Simulation summary

Task: estimate the DFT-PBEsol result for the (112̄0) face of Li₂S (lithium sulfide) (P6₃/mmc, No. 194) (film 9.7 angstroms in thickness).
Answer: E_vac − E_VBM 5.02 eV

Task: estimate the hybrid DFT (HSE06) result for the (100) surface of Rb2PdP2 (Cmcm) (13.0 Å film).
Answer: E_vac − E_VBM 2.70 eV

Q: What does mTASK give for a (101̄0)-oriented film of Cd₂MgS₃ (t_film ≈ 10 Å, surface ∥ parent {211}_cubic)?
A: The E_vac − E_VBM is 4.98 eV.

Q: What does vdW-DF3-opt2 give for a sheet of Pt3Se4Te2 (Cm) (1 layer) (remark: doubtful)?
A: The E_vac − E_VBM is 5.15 eV.

Q: What does DFT (LDA) give for the (100) face of SnCa₂Te₃ (Immm, No. 71) (film 8.9 angstroms in thickness)?
A: The E_vac − E_VBM is 4.25 eV.

Task: estimate the DFT-PBEsol result for the (100) face of Ca₄GeS₅ (I4, No. 79) (film 17.7 angstroms in thickness).
Answer: E_vac − E_VBM 4.30 eV

Q: What does DFT-PBEsol give for the (112̄0) face of Zn₃CdSe₂Te₂ (P3m1, No. 156) (film 4.2 angstroms in thickness)?
A: The E_vac − E_VBM is 5.79 eV.

Q: What does vdW-DF2 give for the (11-20) surface of AcCuF6 (R-3m) (10.7 Å film)?
A: The E_vac − E_VBM is 8.96 eV.

Task: estimate the DFT (r2SCAN) result for the (110) surface of FrRbMnF6 (F-43m) (6.3 Å film).
Answer: E_vac − E_VBM 7.57 eV

Task: estimate the DFT-PBEsol result for the (100) face of Hg₂SnCs₂Te₄ (C2/m, No. 12) (film 8.1 angstroms in thickness).
Answer: E_vac − E_VBM 4.46 eV

Task: estimate the rVV10 result for a sheet of MnSnS4 (P2/m) (1 layer).
Answer: E_vac − E_VBM 6.42 eV

Q: What does HISS give for the (101̄0) face of beta-tellurium trioxide (film 5.7 angstroms in thickness)?
A: The E_vac − E_VBM is 10.61 eV.

Q: What does DFT (r2SCAN) give for the (100) face of Al₂Ga₃InN₆ (C2, No. 5) (film 4.8 angstroms in thickness)?
A: The E_vac − E_VBM is 5.74 eV.

Task: estimate the DFT (r2SCAN) result for the (110) face of Al₄GaN₅ (I4/m, No. 87) (film 18.3 angstroms in thickness).
Answer: E_vac − E_VBM 5.29 eV

Task: estimate the DFT-PBEsol result for the (001) face of AlAuS₂ (C2/c, No. 15) (film 14.6 angstroms in thickness).
Answer: E_vac − E_VBM 5.51 eV

Task: estimate the HSE12s result for the (010) face of Ba₄PI₅ (C2/m, No. 12) (film 9.7 angstroms in thickness).
Answer: E_vac − E_VBM 4.34 eV

Task: estimate the DFT-PBEsol result for the (100) face of AlIn₄P₅ (I4̄m2, No. 119) (film 8.2 angstroms in thickness).
Answer: E_vac − E_VBM 5.29 eV

Q: What does r²SCAN+D3(BJ) give for a two-dimensional crystal of MoWSnS₆ (Cm, No. 8) (1L nanosheet)?
A: The E_vac − E_VBM is 6.02 eV.

Q: What does vdW-DF2 give for the (112̄0) face of ZnAuLaAs₂ (P3m1, No. 156) (film 8.6 angstroms in thickness)?
A: The E_vac − E_VBM is 4.01 eV.

Q: What does hybrid DFT (HSE06) give for the (100) face of Hf₂Te₃ (P2₁/m, No. 11) (film 13.9 angstroms in thickness)?
A: The E_vac − E_VBM is 4.42 eV.

Task: estimate the DFT (r2SCAN) result for a (100)-oriented film of PtSiS (thickness ≈ 9 Å, Se substituted for the outermost S).
Answer: E_vac − E_VBM 5.21 eV

Task: estimate the LDA+SOC result for a two-dimensional crystal of BSe (boron monoselenide) (P3̄m1, No. 164) (1L nanosheet).
Answer: E_vac − E_VBM 5.86 eV

Q: What does hybrid DFT (HSE06) give for the (100) surface of Cs2IrCl4Br2 (I4/mmm) (11.1 Å film)?
A: The E_vac − E_VBM is 7.09 eV.

Q: What does OFR2 give for the (110) face of half-Heusler NiTiGe (F4̄3m, No. 216) (film 11.9 angstroms in thickness)?
A: The E_vac − E_VBM is 4.21 eV.